Simulation summary

Formula  Space group  Case  Functional  Remark  Result
post-perovskite NaCoF₃ (110) surface  -  slab thickness = 11.4 Å  DFT (PBEsol)  doubtful: the cell isn't fully relaxed  computed Eg 0.0 eV
Ti₁₀Ge₇  P3̄1m, No. 162  Mn incorporated on the Ti sublattice (site 2 of 3), substituted fraction x = 1/20  HSE03  -  N(E) within ~0.4 eV of EF 0.497 states/eV per atom; spin polarization around the Fermi energy 1.86 %; total spin moment per cell 1.931 Bohr magnetons; largest on-site spin moment 3.968 Bohr magnetons
Zr₂AlSi₂ (100) surface  Immm, No. 71  slab thickness = 3.9 Å  r2SCAN meta-GGA  -  mean nearest-neighbor separation 2.577 Å; film thickness (nucleus to nucleus) 2.688 Å; min. internuclear distance 2.458 Å
Zr₂NiGe₂  C2/m, No. 12  Cu incorporated on the Ni sublattice, substituted fraction x = 1/6  r2SCAN meta-GGA  -  a-axis length 9.952 Å; b 3.946 Å; lattice parameter c 9.700 Å; mean dopant-site bond length (CN = 4) 2.422 Å; relative change in volume per atom 0.349 %
TlHgInCl6  P312  -  DFT (PBEsol)  -  mean high-frequency relative permittivity 3.700; directionally averaged long-wavelength refractive index 1.924
Rb2NaRuF6  Fm-3m  (110) surface, 12.0 Å film  BEEF-vdW  -  workfunction 4.4 eV
Mn₃Au₄  I4/mmm, No. 139  Ti incorporated on the Mn sublattice (14-fold site), substituted fraction x = 1/15  DFT (PBEsol)  not the ground state  N(E) within ~0.4 eV of EF 0.625 states/eV per atom; spin polarization around the Fermi energy -31.26 %; total spin moment per cell 52.25 Bohr magnetons; largest on-site spin moment 3.873 Bohr magnetons
Y₂PtTe (112̄0) surface  R3̄m, No. 166  slab thickness = 8.2 Å  rMS-RPBEl  -  workfunction 3.3 eV
Eu₃Bi₂S₄F₄  I4/mmm, No. 139  sheet, layer count 1  HSE06+D3(BJ)  -  net magnetic moment μ 1.6 Bohr magnetons per atom
Ca₂SCl₂  R3̄m, No. 166  sheet, layer count 1  DFT-LDA  -  VBM depth below vacuum 7.4 eV
orthorhombic perovskite KNbO₃  -  S incorporated on the O sublattice (5-fold site), dopant: S, 4.17%  LC-ωPBE  doubtful: the cells may differ in a second way, such as a distortion that only some of them made, so their differences needn't come from the stated change  computed maximum gap around the Fermi energy 8.424 eV; computed energy separation between the highest filled and lowest empty states 8.424 eV
CdIn₂O₄  I4₁/amd, No. 141  vanadium incorporated on the In sublattice, substituted fraction x = 1/8  HSE06 hybrid DFT  doubtful: the cell isn't fully relaxed  computed maximum gap around the Fermi energy 1.336 eV; computed energy separation between the highest filled and lowest empty states 1.336 eV; total spin moment per cell 2 Bohr magnetons; largest on-site spin moment 1.694 Bohr magnetons
HfTiNbPd (110) surface  P4mm, No. 99  slab thickness = 4.6 Å  r²SCAN+D3(BJ)-ATM  -  workfunction 4.0 eV
UHg₂ (112̄0) surface  P6/mmm, No. 191  slab thickness = 10.1 Å  DFT (PBEsol)  -  net magnetic moment μ 1.1 Bohr magnetons per atom
Zr2InAl  P4/mmm  (110) surface, 4.3 Å film  TASK  -  N(E) within ~0.2 eV of EF 1.549 states/eV per atom
Sc₆IrO₁₂  R3̄, No. 148  -  HISS  -  computed Eg 2.9 eV